DFT results

crystal & symmetry & case & method & remark & result \\
\hline
magnesium aluminate spinel & Fd$\bar{3}$m, cubic & point defect $\mathrm{P_{Mg}}$ & r²SCAN with HSE06 band edges & such peaks were too low in GaN & emission peak if radiative (hole capture at charge 0) 2.83 eV \\
hafnon (hafnium silicate) & - & point defect $\mathrm{Ta_{Si}}$ & r²SCAN with HSE06 band edges & such peaks were too low in GaN; this method missed its lab check on levels & emission peak if radiative (hole capture at charge 0) 3.90 eV \\
HfZrO4 & P-1 & Cd on Zr's site, an ordered alloy & r²SCAN with HSE06 band edges + a polaron self-interaction correction & such peaks were too low in GaN & emission peak if radiative (electron capture at charge -1) 3.10 eV \\
rhombohedral lanthanum aluminate & - & point defect $\mathrm{Mg_{Al}}$ & r²SCAN with HSE06 band edges + a polaron self-interaction correction & such peaks were too low in GaN; this method missed its lab check on levels & emission peak if radiative (electron capture at charge 0) 3.81 eV \\